| formula | symmetry | method | theoretical band gap [eV] |
|---|---|---|---|
| rhombohedral Hf$_2$In$_5$C | R$\bar{3}$m | r2SCAN+rVV10 | 0.00 |
| Li2Mg4O5 | P-3m1 | an optimally tuned hybrid | 8.32 |
| tetragonal Sr$_4$As$_2$O | I4/mmm | DD-r2SCANH with spin-orbit coupling | 2.17 |
| tetragonal TlCuI$_2$ | I$\bar{4}$m2 | r2SCAN+rVV10 | 1.61 |
| tetragonal Zr$_5$F$_{16}$ | P4/nnc | HSE | 1.85 |
| monoclinic LiC$_2$O$_2$ | C2/m | r²SCAN | 2.57 |
| trigonal Na$_2$Al$_2$Sb$_2$O$_7$ | P$\bar{3}$m1 | HSE | 4.32 |
| Li2AgH2 | I4/mmm | r²SCAN | 0.00 |
| CsYTe2 | R-3m | DD-RSH-CAM with spin-orbit coupling | 2.04 |
| rhombohedral MgPtI$_6$ | R$\bar{3}$ | HSE | 1.01 |
| monoclinic LiMgCd$_3$P$_3$ | Cm | HSE | 1.21 |
| tetragonal CsGa$_2$SbSe$_2$ | P$\bar{4}$m2 | r2SCAN+rVV10 | 0.46 |